Compound  Space group  Functional  Remark  top zone-centre optical mode [cm-1]
NaCuC₂  P4/mmm  PBEsol  without LO-TO splitting  1967
ScLiGa₂  R3̄m  PET-MAD-S 1.6 (machine-learned potential)  without LO-TO splitting  488